Relaxed structures from a DFT study of TiO2 (I41/amd); anatase structure, in shear on (001) along [010]

They can include metastable forms, forms that only their symmetry keeps from distorting, and reference structures, such as a clean host or a free molecule. Many lattices were held, and may come from another functional.

The crystal (TiO2), relaxed in r2SCAN with its shear strain held at 1.4% and its other strains free:
{"group": "C2/m", "cell": {"a": 10.253, "b": 3.776, "c": 3.777, "beta": 110.81}, "sites": [["O", "4i", 0.0822, 0, 0.8298], ["O", "4i", 0.1678, 0.5, 0.4128], ["Ti", "4i", 0.125, 0, 0.3707]]}

The crystal (TiO2), relaxed in r2SCAN with its shear strain held at 3.5% and its other strains free:
{"group": "C2/m", "cell": {"a": 10.187, "b": 3.773, "c": 3.778, "beta": 109.75}, "sites": [["O", "4i", 0.0819, 0, 0.826], ["O", "4i", 0.1681, 0.5, 0.4058], ["Ti", "4i", 0.1249, 0, 0.364]]}

The crystal (TiO2), relaxed in r2SCAN with its shear strain held at 7% and its other strains free:
{"group": "C2/m", "cell": {"a": 10.107, "b": 3.755, "c": 3.78, "beta": 107.91}, "sites": [["O", "4i", 0.0806, 0, 0.8187], ["O", "4i", 0.1693, 0.5, 0.3922], ["Ti", "4i", 0.1247, 0, 0.3537]]}

The crystal (TiO2), relaxed in r2SCAN with its shear strain held at 10.5% and its other strains free:
{"group": "C2/m", "cell": {"a": 10.085, "b": 3.722, "c": 3.778, "beta": 105.95}, "sites": [["O", "4i", 0.0782, 0, 0.81], ["O", "4i", 0.1719, 0.5, 0.3753], ["Ti", "4i", 0.1243, 0, 0.345]]}

The crystal (TiO2), relaxed in r2SCAN with its shear strain held at 14% and its other strains free:
{"group": "C2/m", "cell": {"a": 10.127, "b": 3.671, "c": 3.769, "beta": 103.87}, "sites": [["O", "4i", 0.0747, 0, 0.8003], ["O", "4i", 0.176, 0.5, 0.3548], ["Ti", "4i", 0.124, 0, 0.3378]]}

The crystal (TiO2), relaxed in r2SCAN with its shear strain held at 17.5% and its other strains free:
{"group": "C2/m", "cell": {"a": 10.2, "b": 3.612, "c": 3.754, "beta": 101.75}, "sites": [["O", "4i", 0.0712, 0, 0.7913], ["O", "4i", 0.1807, 0.5, 0.3345], ["Ti", "4i", 0.1238, 0, 0.3307]]}

The crystal (TiO2), relaxed in r2SCAN with its shear strain held at 21% and its other strains free:
{"group": "C2/m", "cell": {"a": 10.27, "b": 3.559, "c": 3.737, "beta": 99.67}, "sites": [["O", "4i", 0.0685, 0.5, 0.284], ["O", "4i", 0.1844, 0, 0.8186], ["Ti", "4i", 0.1236, 0.5, 0.8232]]}

The crystal (TiO2), relaxed in r2SCAN with its shear strain held at 28% and its other strains free:
{"group": "C2/m", "cell": {"a": 10.476, "b": 3.461, "c": 3.717, "beta": 95.67}, "sites": [["O", "4i", 0.0651, 0.5, 0.271], ["O", "4i", 0.1875, 0, 0.7915], ["Ti", "4i", 0.1212, 0.5, 0.8017]]}

The crystal (TiO2), relaxed in r2SCAN with its shear strain held at 26.25% and its other strains free:
{"group": "C2/m", "cell": {"a": 10.396, "b": 3.49, "c": 3.717, "beta": 96.64}, "sites": [["O", "4i", 0.0657, 0.5, 0.2743], ["O", "4i", 0.1876, 0, 0.7985], ["Ti", "4i", 0.1226, 0.5, 0.8086]]}

The crystal (TiO2), relaxed in r2SCAN with its shear strain held at 24.5% and its other strains free:
{"group": "C2/m", "cell": {"a": 10.345, "b": 3.513, "c": 3.722, "beta": 97.63}, "sites": [["O", "4i", 0.0665, 0.5, 0.2775], ["O", "4i", 0.1869, 0, 0.8051], ["Ti", "4i", 0.1232, 0.5, 0.8143]]}

The crystal (TiO2), relaxed in PBEsol with its shear strain held at 1.4% and its other strains free:
{"group": "C2/m", "cell": {"a": 10.224, "b": 3.769, "c": 3.77, "beta": 110.84}, "sites": [["O", "4i", 0.0824, 0, 0.83], ["O", "4i", 0.1676, 0.5, 0.4119], ["Ti", "4i", 0.125, 0, 0.3707]]}

The crystal (TiO2), relaxed in PBEsol with its shear strain held at 3.5% and its other strains free:
{"group": "C2/m", "cell": {"a": 10.159, "b": 3.765, "c": 3.771, "beta": 109.77}, "sites": [["O", "4i", 0.0821, 0, 0.8261], ["O", "4i", 0.1679, 0.5, 0.4045], ["Ti", "4i", 0.1249, 0, 0.3638]]}

The crystal (TiO2), relaxed in PBEsol with its shear strain held at 7% and its other strains free:
{"group": "C2/m", "cell": {"a": 10.085, "b": 3.746, "c": 3.772, "beta": 107.92}, "sites": [["O", "4i", 0.0807, 0, 0.8185], ["O", "4i", 0.1694, 0.5, 0.3898], ["Ti", "4i", 0.1247, 0, 0.3531]]}

The crystal (TiO2), relaxed in PBEsol with its shear strain held at 10.5% and its other strains free:
{"group": "C2/m", "cell": {"a": 10.07, "b": 3.71, "c": 3.769, "beta": 105.94}, "sites": [["O", "4i", 0.0781, 0, 0.8095], ["O", "4i", 0.1724, 0.5, 0.3717], ["Ti", "4i", 0.1243, 0, 0.344]]}

The crystal (TiO2), relaxed in PBEsol with its shear strain held at 14% and its other strains free:
{"group": "C2/m", "cell": {"a": 10.117, "b": 3.658, "c": 3.756, "beta": 103.83}, "sites": [["O", "4i", 0.0744, 0, 0.7997], ["O", "4i", 0.1771, 0.5, 0.3507], ["Ti", "4i", 0.1242, 0, 0.3363]]}

The crystal (TiO2), relaxed in PBEsol with its shear strain held at 17.5% and its other strains free:
{"group": "C2/m", "cell": {"a": 10.183, "b": 3.602, "c": 3.737, "beta": 101.7}, "sites": [["O", "4i", 0.0709, 0, 0.791], ["O", "4i", 0.1819, 0.5, 0.3315], ["Ti", "4i", 0.1243, 0, 0.3292]]}

The crystal (TiO2), relaxed in PBEsol with its shear strain held at 21% and its other strains free:
{"group": "C2/m", "cell": {"a": 10.241, "b": 3.555, "c": 3.716, "beta": 99.61}, "sites": [["O", "4i", 0.0682, 0.5, 0.2839], ["O", "4i", 0.1858, 0, 0.8165], ["Ti", "4i", 0.1246, 0.5, 0.822]]}

The crystal (TiO2), relaxed in PBEsol with its shear strain held at 24.5% and its other strains free:
{"group": "C2/m", "cell": {"a": 10.296, "b": 3.516, "c": 3.695, "beta": 97.56}, "sites": [["O", "4i", 0.0662, 0.5, 0.2776], ["O", "4i", 0.1886, 0, 0.804], ["Ti", "4i", 0.1247, 0.5, 0.8133]]}

The crystal (TiO2), relaxed in PBEsol with its shear strain held at 28% and its other strains free:
{"group": "C2/m", "cell": {"a": 10.382, "b": 3.476, "c": 3.679, "beta": 95.55}, "sites": [["O", "4i", 0.0648, 0.5, 0.2713], ["O", "4i", 0.19, 0, 0.7915], ["Ti", "4i", 0.1239, 0.5, 0.8018]]}

The crystal (TiO2), relaxed in PBEsol with its shear strain held at 25.48% and its other strains free:
{"group": "C2/m", "cell": {"a": 10.317, "b": 3.505, "c": 3.69, "beta": 96.99}, "sites": [["O", "4i", 0.0657, 0.5, 0.2758], ["O", "4i", 0.1891, 0, 0.8006], ["Ti", "4i", 0.1246, 0.5, 0.8105]]}

The crystal (TiO2), relaxed in RPBE with the lattice free:
{"group": "I4_1/amd", "origin": 2, "cell": {"a": 3.823, "c": 9.799}, "sites": [["O", "8e", 0, 0.25, 0.1692], ["Ti", "4b", 0, 0.25, 0.375]]}

The crystal (TiO2), relaxed in RPBE with its shear strain held at 1.4% and its other strains free:
{"group": "C2/m", "cell": {"a": 10.472, "b": 3.822, "c": 3.823, "beta": 110.61}, "sites": [["O", "4i", 0.0807, 0, 0.8282], ["O", "4i", 0.1693, 0.5, 0.4137], ["Ti", "4i", 0.125, 0, 0.3724]]}

The crystal (TiO2), relaxed in RPBE with its shear strain held at 3.5% and its other strains free:
{"group": "C2/m", "cell": {"a": 10.415, "b": 3.815, "c": 3.824, "beta": 109.53}, "sites": [["O", "4i", 0.0802, 0, 0.8242], ["O", "4i", 0.1696, 0.5, 0.4057], ["Ti", "4i", 0.1248, 0, 0.3674]]}

The crystal (TiO2), relaxed in RPBE with its shear strain held at 7% and its other strains free:
{"group": "C2/m", "cell": {"a": 10.343, "b": 3.793, "c": 3.827, "beta": 107.68}, "sites": [["O", "4i", 0.0789, 0, 0.8167], ["O", "4i", 0.1708, 0.5, 0.3911], ["Ti", "4i", 0.1243, 0, 0.3574]]}

The crystal (TiO2), relaxed in RPBE with its shear strain held at 10.5% and its other strains free:
{"group": "C2/m", "cell": {"a": 10.341, "b": 3.749, "c": 3.831, "beta": 105.72}, "sites": [["O", "4i", 0.0762, 0, 0.8077], ["O", "4i", 0.1732, 0.5, 0.3729], ["Ti", "4i", 0.1235, 0, 0.3507]]}

The crystal (TiO2), relaxed in RPBE with its shear strain held at 14% and its other strains free:
{"group": "C2/m", "cell": {"a": 10.374, "b": 3.693, "c": 3.838, "beta": 103.75}, "sites": [["O", "4i", 0.0732, 0, 0.7984], ["O", "4i", 0.1762, 0.5, 0.3537], ["Ti", "4i", 0.1224, 0, 0.3442]]}

The crystal (TiO2), relaxed in RPBE with its shear strain held at 17.5% and its other strains free:
{"group": "C2/m", "cell": {"a": 10.446, "b": 3.631, "c": 3.841, "beta": 101.75}, "sites": [["O", "4i", 0.0702, 0, 0.7901], ["O", "4i", 0.1792, 0.5, 0.3361], ["Ti", "4i", 0.1213, 0, 0.3376]]}

The crystal (TiO2), relaxed in RPBE with its shear strain held at 21% and its other strains free:
{"group": "C2/m", "cell": {"a": 10.557, "b": 3.565, "c": 3.849, "beta": 99.77}, "sites": [["O", "4i", 0.0678, 0.5, 0.2828], ["O", "4i", 0.181, 0, 0.8206], ["Ti", "4i", 0.1194, 0.5, 0.8299]]}

The crystal (TiO2), relaxed in RPBE with its shear strain held at 19.25% and its other strains free:
{"group": "C2/m", "cell": {"a": 10.493, "b": 3.598, "c": 3.845, "beta": 100.76}, "sites": [["O", "4i", 0.0689, 0, 0.7864], ["O", "4i", 0.1803, 0.5, 0.3281], ["Ti", "4i", 0.1205, 0, 0.3341]]}
